DFT results

Formula	Case	Theory	Remark	BE(Zr 3d5/2) relative to E<sub>vac</sub> of the surface prior to adsorption (single-line experimental calibration) [eV]
hydroxylated monoclinic ZrO2(-111), with 4.5 bridging OH per nm²	surface Zr atom (bonded to 6 O, and to S of the adsorbate; 1.7 Å below the adsorbate-free surface's top heavy atom; one of 2 alike) beside the adsorbed product of the step OH* + EtSH → SEt* + H2O, coverage 0.75 per nm²	r2SCAN ΔSCF on r2SCAN+rVV10 geometries	its lab check passed, but had no case like this; its calibration, in a metal, may not carry over; the product may have lower forms; less sure for a transition metal in a compound	185.99
α-cristobalite SiO2(101) with 4.9 single silanols per nm²	Zr atom (in C6H18N3Zr; bonded to 3 N, and to 2 O of the surface) of the adsorbed product of the step O-H* + Zr(NMe2)4 → O-Zr(NMe2)3* + HNMe2, coverage 0.61 per nm²	PBEsol ΔSCF on r2SCAN+rVV10 geometries	its lab check passed, but had no case like this; its calibration, in a metal, may not carry over; the product may have lower forms; less sure for a transition metal in a compound	185.85